Calculated properties

amorphous Ga-Zn mixed oxide with a molar Ga-to-Zn ratio of 5:1, Ga atom (bonded to 5 O; 2.96 Å from the defect) at an O vacancy (charge +2; the missing O was bonded to 3 Ga and 1 Zn; nearest metals Ga at 1.9 Å, Ga at 2.3 Å, Zn at 2.5 Å, Ga at 2.8 Å and Ga at 3.0 Å) | LAK on r2SCAN geometries (remark: such values missed their lab check; a learned potential made the glass; includes a lasting rearrangement of the glass) | quadrupole coupling C_Q of ⁷¹Ga: -14.3 MHz
amorphous In-Ga-Zn oxide (In:Ga:Zn = 2:3:1), Ga atom (with a share of the trapped electrons; neighbours O at 1.87, 1.91 and 1.94 Å; nearest metal Ga at 2.39 Å; 4.64 Å from the defect) at interstitial H (charge -1; as a hydroxyl; nearest metals Ga at 2.3 Å, Zn at 2.5 Å, In at 2.6 Å, Ga at 3.1 Å and In at 3.1 Å) | LAK on r2SCAN geometries (remark: such values missed their lab check; a learned potential made the glass; metals trap two of the electrons, and in HSE06 such forms are almost never as stable as charge +1; includes a lasting rearrangement of the glass) | quadrupole coupling C_Q of ⁷¹Ga: -28.5 MHz | field-gradient asymmetry η: 0.45
amorphous In-Ga oxide (In:Ga = 1:5), Ga atom (bonded to 4 O at 1.80 to 1.94 Å) (the higher in coupling of 2 such), defect-free, quenched sample 5 | r2SCAN meta-GGA (remark: such values missed their lab check; a learned potential made the glass) | quadrupole coupling C_Q of ⁷¹Ga: 22.7 MHz | field-gradient asymmetry η: 0.16
amorphous Ga-Zn mixed oxide with a molar Ga-to-Zn ratio of 2:1, Ga atom (bonded to 5 O; 3.29 Å from the defect) at interstitial H (charge -1; as a hydroxyl; nearest metals Ga at 2.5 Å, Ga at 2.7 Å, Ga at 3.1 Å, Ga at 3.3 Å and Ga at 3.3 Å) | r2SCAN meta-GGA (remark: such values missed their lab check; a learned potential made the glass; metals trap two of the electrons; includes a lasting rearrangement of the glass) | quadrupole coupling C_Q of ⁷¹Ga: -11.8 MHz | field-gradient asymmetry η: 0.67
amorphous Ga-Zn oxide (Ga:Zn = 1:1), Ga atom (bonded to 4 O at 1.83 to 1.89 Å), defect-free, quenched sample 6 | HSE06 on r2SCAN geometries (remark: such values missed their lab check; a learned potential made the glass) | quadrupole coupling C_Q of ⁷¹Ga: 19.3 MHz
amorphous 1:4:1 indium-gallium-zinc oxide, Ga atom (bonded to 4 O at 1.80 to 1.84 Å), quenched structure 4, no defects | HSE06 on r2SCAN geometries (remark: such values missed their lab check; a learned potential made the glass) | quadrupole coupling C_Q of ⁷¹Ga: 12.7 MHz
amorphous Ga2O3 (a-Ga2O3), Ga atom (bonded to 5 O at 1.89 to 2.16 Å), quenched structure 5, no defects | HSE06 on r2SCAN geometries (remark: such values missed their lab check; a learned potential made the glass) | quadrupole coupling C_Q of ⁷¹Ga: 8.6 MHz
amorphous In-Ga-Zn oxide (In:Ga:Zn = 1:2:1), Ga atom (bonded to 4 O; 3.09 Å from the defect) at interstitial H (charge +1; as a hydroxyl; nearest metals Ga at 2.5 Å, Zn at 2.5 Å, Zn at 2.6 Å, In at 2.8 Å and Ga at 3.0 Å) | HSE06 on r2SCAN geometries (remark: such values missed their lab check; a learned potential made the glass) | quadrupole coupling C_Q of ⁷¹Ga: -14.7 MHz
amorphous In-Ga mixed oxide with a molar In-to-Ga ratio of 1:2, Ga atom (bonded to 4 O at 1.84 to 1.89 Å) (the lower in coupling of 2 such), quenched structure 4, no defects | r2SCAN meta-GGA (remark: such values missed their lab check; a learned potential made the glass) | quadrupole coupling C_Q of ⁷¹Ga: -8.1 MHz | field-gradient asymmetry η: 0.85